When CaO in the rock-salt structure with Zn occupying 4 of the 16 Ca sites in the cell (one quasirandom arrangement, vanishing stress tensor, sp. gr. P1, pseudocubic directions labeled so that a ≤ b ≤ c) is calculated with PBEsol on r2SCAN+rVV10 geometries (remark: not checked against measurements; functionals give different space groups), the average oxygen Born charge along a is -2.39 e, the avg. O Born effective charge (BEC, bb component) is -2.39 e and the mean Born effective charge Z*cc of O is -2.36 e.